Computed values

the reaction cyclo[CH(SiCl3)CHCHCHCH]* → cyclo[CH(SiCl2)CHCHCHCH]* + Cl* on Sc/Si-terminated ScSi(010) (axes c < a < b); harmonic transition-state theory on optB88-vdW//rev-vdW-DF2 (remark: the same calculation in rev-vdW-DF2 missed its lab check on barriers); log10 of the forward rate constant in s⁻¹ (200 °C) 9.6; log10 of the forward rate constant in s⁻¹ (300 °C) 10.0; log10 of the forward rate constant in s⁻¹ (400 °C) 10.3; log10 of the reaction probability per collision from the gas (300 °C) 0.0
the reaction CH2C(C)O* → CH2CO* + C* on Rh(111); harmonic transition-state theory on r2SCAN+rVV10//rev-vdW-DF2 (remark: the same calculation in rev-vdW-DF2 missed its lab check on barriers; the slab's lower magnetic state isn't used); log10 of the forward rate constant in s⁻¹ (200 °C) 7.3; log10 of the forward rate constant in s⁻¹ (300 °C) 8.5; log10 of the forward rate constant in s⁻¹ (400 °C) 9.3; log10 of the backward rate constant in s⁻¹ (300 °C, per site at unit coverages) 4.3
elementary step Al(C<sub>2</sub>H<sub>5</sub>)<sub>3</sub>Cl* → Al(C<sub>2</sub>H<sub>5</sub>)<sub>2</sub>Cl* + C<sub>2</sub>H<sub>5</sub>* on CoAl(110) with mixed Al/Co termination; harmonic transition-state theory on RPBE//rev-vdW-DF2 (remark: close to its periodic image, so may depend on the cell's size; the barrier may be too low, as DFT didn't follow the whole path); log10 of the forward rate constant in s⁻¹ (200 °C) 12.5; log10 of the forward rate constant in s⁻¹ (300 °C) 12.6; log10 of the forward rate constant in s⁻¹ (400 °C) 12.7; log10 of the backward rate constant in s⁻¹ (300 °C, per site at unit coverages) 1.1
dissociation of adsorbed CH<sub>3</sub>CH(CH<sub>3</sub>)OH into adsorbed CH<sub>3</sub>CH(CH<sub>2</sub>)OH and H on Ru(0001) at an EtCp precoverage of 1.9 nm⁻², A = 1.59 nm²; harmonic transition-state theory on RPBE//rev-vdW-DF2 (remark: may be too fast, as any rise to the separated fragments isn't counted; the reactant is unbound in this method, so this means little); log10 of the forward rate constant in s⁻¹ (200 °C) -4.1; log10 of the forward rate constant in s⁻¹ (300 °C) -1.3; log10 of the forward rate constant in s⁻¹ (400 °C) 0.7
reaction SiH2N(CH3)2* → N(CH3)2* + SiH2* on Si/Ti-terminated C54-TiSi2(131) (axes a < b < c); harmonic transition-state theory on optB88-vdW//rev-vdW-DF2 (remark: the same calculation in rev-vdW-DF2 missed its lab check on barriers); log10 of the forward rate constant in s⁻¹ (200 °C) 10.4; log10 of the forward rate constant in s⁻¹ (300 °C) 10.9; log10 of the forward rate constant in s⁻¹ (400 °C) 11.3; log10 of the backward rate constant in s⁻¹ (300 °C, per site at unit coverages) 9.3
the reaction MoH2(cyclo[CCHCHCHCH])(Cp)* → MoH2(Cp)* + cyclo[CCHCHCHCH]* on Si-terminated Mo3Si(110); harmonic transition-state theory on rev-vdW-DF2 (remark: this method missed its lab check on barriers); log10 of the forward rate constant in s⁻¹ (200 °C) 5.3; log10 of the forward rate constant in s⁻¹ (300 °C) 6.7; log10 of the forward rate constant in s⁻¹ (400 °C) 7.8; log10 of the backward rate constant in s⁻¹ (300 °C, per site at unit coverages) 5.3
WO<sub>2</sub>F<sub>2</sub>* → WO<sub>2</sub>F* + F* on W(110); harmonic transition-state theory on r2SCAN+rVV10//rev-vdW-DF2 (remark: the same calculation in rev-vdW-DF2 missed its lab check on barriers); log10 of the forward rate constant in s⁻¹ (200 °C) 3.8; log10 of the forward rate constant in s⁻¹ (300 °C) 5.4; log10 of the forward rate constant in s⁻¹ (400 °C) 6.5; log10 of the backward rate constant in s⁻¹ (300 °C, per site at unit coverages) 4.2; log10 of the reaction probability per collision from the gas (300 °C) 0.0
the reaction CH3C(CH2)CH3* + O* → CH3C(CH2)CH2* + OH* on Mo(111); harmonic transition-state theory on optB88-vdW//rev-vdW-DF2 (remark: the same calculation in rev-vdW-DF2 missed its lab check on barriers); log10 of the forward rate constant in s⁻¹ (200 °C, per site at unit coverages) 5.5; log10 of the forward rate constant in s⁻¹ (300 °C, per site at unit coverages) 6.8; log10 of the forward rate constant in s⁻¹ (400 °C, per site at unit coverages) 7.6; log10 of the backward rate constant in s⁻¹ (300 °C, per site at unit coverages) 7.9
the reaction Ti(CH3NCH2)* → Ti* + CH3NCH2* on N/Ti-terminated TiN(100); harmonic transition-state theory on r2SCAN+rVV10//rev-vdW-DF2 (remark: the same calculation in rev-vdW-DF2 missed its lab check on barriers); log10 of the forward rate constant in s⁻¹ (200 °C) -7.0; log10 of the forward rate constant in s⁻¹ (300 °C) -3.6; log10 of the forward rate constant in s⁻¹ (400 °C) -1.2; log10 of the backward rate constant in s⁻¹ (300 °C, per site at unit coverages) 12.6
the reaction C2H4* → CH2CH* + H* on Si-terminated PtSi(011) (axes b < a < c); harmonic transition-state theory on optB88-vdW//rev-vdW-DF2 (remark: the same calculation in rev-vdW-DF2 missed its lab check on barriers); log10 of the forward rate constant in s⁻¹ (200 °C) -4.0; log10 of the forward rate constant in s⁻¹ (300 °C) -1.0; log10 of the forward rate constant in s⁻¹ (400 °C) 1.1; log10 of the backward rate constant in s⁻¹ (300 °C, per site at unit coverages) 0.0; log10 of the reaction probability per collision from the gas (300 °C) -3.2
SiCl<sub>2</sub>(ads) → SiCl(ads) + Cl(ads) on CoSi(100) with mixed Co/Si termination; harmonic transition-state theory on rev-vdW-DF2 (remark: this method missed its lab check on barriers; the saddle has no imaginary mode on a rigid slab); log10 of the forward rate constant in s⁻¹ (200 °C) 10.0; log10 of the forward rate constant in s⁻¹ (300 °C) 10.5; log10 of the forward rate constant in s⁻¹ (400 °C) 10.8; log10 of the backward rate constant in s⁻¹ (300 °C, per site at unit coverages) 9.8; log10 of the reaction probability per collision from the gas (300 °C) 0.0
the reaction SiClF* → SiCl* + F* on Si-terminated MnP-type RhSi(011) (axes b < a < c); harmonic transition-state theory on RPBE//rev-vdW-DF2; log10 of the forward rate constant in s⁻¹ (200 °C) 8.0; log10 of the forward rate constant in s⁻¹ (300 °C) 8.8; log10 of the forward rate constant in s⁻¹ (400 °C) 9.4; log10 of the backward rate constant in s⁻¹ (300 °C, per site at unit coverages) 6.8
TiI4* + AlH2* → AlH2I* + TiI3* step on the (110) surface of Al3Ti with Al termination; harmonic transition-state theory on RPBE//rev-vdW-DF2; log10 of the forward rate constant in s⁻¹ (200 °C, per site at unit coverages) 9.5; log10 of the forward rate constant in s⁻¹ (300 °C, per site at unit coverages) 10.1; log10 of the forward rate constant in s⁻¹ (400 °C, per site at unit coverages) 10.5; log10 of the backward rate constant in s⁻¹ (300 °C, per site at unit coverages) 6.7
the reaction AlH(CH3)2Cl* → AlH(CH3)2* + Cl* on Al/Rh-terminated RhAl(110); harmonic transition-state theory on rev-vdW-DF2 (remark: this method missed its lab check on barriers; a bond is so stretched that an adsorbate may be little more than its pieces; the barrier may be far too high, as the path may not begin at the reactant's lowest pose; only an estimate, as no saddle converged); log10 of the forward rate constant in s⁻¹ (200 °C) 9.6; log10 of the forward rate constant in s⁻¹ (300 °C) 10.1; log10 of the forward rate constant in s⁻¹ (400 °C) 10.4; log10 of the backward rate constant in s⁻¹ (300 °C, per site at unit coverages) 9.4
reaction CHNH2* → NH2* + CH* on Mo/Si-terminated tetragonal MoSi2(110); harmonic transition-state theory on optB88-vdW//rev-vdW-DF2 (remark: the same calculation in rev-vdW-DF2 missed its lab check on barriers); log10 of the forward rate constant in s⁻¹ (200 °C) 8.9; log10 of the forward rate constant in s⁻¹ (300 °C) 9.7; log10 of the forward rate constant in s⁻¹ (400 °C) 10.2; log10 of the backward rate constant in s⁻¹ (300 °C, per site at unit coverages) -3.5
reaction CN* → C* + N* on Al-terminated γ-TiAl(110); harmonic transition-state theory on rev-vdW-DF2 (remark: this method missed its lab check on barriers); log10 of the forward rate constant in s⁻¹ (200 °C) 4.4; log10 of the forward rate constant in s⁻¹ (300 °C) 5.9; log10 of the forward rate constant in s⁻¹ (400 °C) 6.9; log10 of the backward rate constant in s⁻¹ (300 °C, per site at unit coverages) -5.6